Y₂OBr₂, V(Br)⁰ center (4-fold site) in a sheet, 20-atom cell by HSE06 (remark: doubtful) → vacuum work function 3.7 eV
V₂Ti₂O₇ in P1̄, (010) surface plane, 10.0 Å film by HSE06 → CBM depth below vacuum 4.7 eV
Fe3Pt4Cu in P4/mmm by rMS-RPBEl → near-Fermi-level density of states (DOS, window half-width ≈ 0.4 eV) 0.651 states/eV per atom, spin polarization near the Fermi level -31.38 %, maximum atom-resolved spin moment 3.104 μB
Ba₂SeH₂ in P3̄m1, V(H)⁰ center, 30-atom cell by r²SCAN → mean outward relaxation of the nearest neighbours around the defect 0.077 Å, maximum displacement of a host atom from its unrelaxed position 0.082 Å